Computed values

- La5AuGe3 (P-62m): r2SCAN meta-GGA electrons per atom (filled shells, Ge 4s) 1.4, band centre from the Fermi level (filled shells, Ge 4s) -7.81 eV, electrons per atom (filled shells, Ge 4p) 3.0, band centre from the Fermi level (filled shells, Ge 4p) -1.58 eV
- Mg16IrAl12 (No. 8): r2SCAN meta-GGA electrons per atom (filled shells, Ir 5d) 8.5, band centre from the Fermi level (filled shells, Ir 5d) -2.77 eV, electrons per atom (filled shells, Al 3p) 3.0, band centre from the Fermi level (filled shells, Al 3p) -3.28 eV
- MgTc2O8 (No. 164): r2SCAN+rVV10 electrons per atom (filled shells, Tc 4d) 4.2, band centre from the valence band top (filled shells, Tc 4d) -4.24 eV, electrons per atom (filled shells, O 2p) 4.7, band centre from the valence band top (filled shells, O 2p) -1.87 eV
- UCm3O7 (No. 63): r2SCAN+U electrons per atom (filled shells, Cm 5f) 7.1, band centre from the valence band top (filled shells, Cm 5f) -1.27 eV, electrons per atom (filled shells, O 2p) 4.7, band centre from the valence band top (filled shells, O 2p) -3.10 eV
- La2In5Sn (No. 55): r2SCAN meta-GGA electrons per atom (filled shells, La 5d) 2.5, band centre from the Fermi level (filled shells, La 5d) -2.22 eV, electrons per atom (filled shells, La 4f) 0.1, band centre from the Fermi level (filled shells, La 4f) -1.16 eV, electrons per atom (filled shells, In 5s) 1.2, band centre from the Fermi level (filled shells, In 5s) -5.14 eV
- NiRhIn2 (P4/mmm): r2SCAN meta-GGA electrons per atom (filled shells, In 5p) 2.2, band centre from the Fermi level (filled shells, In 5p) -4.16 eV
- CsCeSnSe3 (P21/m): r2SCAN+rVV10 electrons per atom (filled shells, Cs 5p) 6.0, band centre from the valence band top (filled shells, Cs 5p) -9.46 eV, electrons per atom (filled shells, Ce 5d) 1.7, electrons per atom (filled shells, Ce 4f) 1.2, band centre from the valence band top (filled shells, Ce 4f) -0.27 eV, electrons per atom (filled shells, Sn 5s) 1.6
- Cs2Lu2Sb2S (No. 139): r2SCAN+rVV10 electrons per atom (filled shells, Cs 5p) 6.0, band centre from the Fermi level (filled shells, Cs 5p) -9.70 eV, electrons per atom (filled shells, Lu 5d) 2.0, electrons per atom (filled shells, Lu 4f) 14, band centre from the Fermi level (filled shells, Lu 4f) -5.43 eV, electrons per atom (filled shells, Sb 5s) 1.6
- TmAgHfS4 (No. 74): r2SCAN meta-GGA electrons per atom (filled shells, Ag 4d) 9.8, band centre from the valence band top (filled shells, Ag 4d) -2.98 eV, electrons per atom (filled shells, Tm 5d) 1.8, electrons per atom (filled shells, Hf 5d) 2.5, electrons per atom (filled shells, S 3p) 4.7, band centre from the valence band top (filled shells, S 3p) -2.78 eV
- Nb3MoSe8 (No. 6): r2SCAN+rVV10 electrons per atom (filled shells, Nb 4d) 4.1, electrons per atom (filled shells, Mo 4d) 5.2, band centre from the Fermi level (filled shells, Mo 4d) -2.70 eV, electrons per atom (filled shells, Se 4p) 4.3, band centre from the Fermi level (filled shells, Se 4p) -3.02 eV
- Cu4Sn2S5 (No. 166): r2SCAN meta-GGA electrons per atom (filled shells, Cu 3d) 9.6, band centre from the Fermi level (filled shells, Cu 3d) -2.27 eV, electrons per atom (filled shells, Sn 5s) 1.9, band centre from the Fermi level (filled shells, Sn 5s) -5.96 eV, electrons per atom (filled shells, Sn 5p) 1.7, electrons per atom (filled shells, S 3p) 4.8
- La3Rh2Au2Ge4 (No. 71): r2SCAN meta-GGA electrons per atom (filled shells, Au 5d) 9.5, band centre from the Fermi level (filled shells, Au 5d) -5.35 eV, electrons per atom (filled shells, Ge 4s) 1.4, band centre from the Fermi level (filled shells, Ge 4s) -9.03 eV, electrons per atom (filled shells, Ge 4p) 2.9, band centre from the Fermi level (filled shells, Ge 4p) -3.09 eV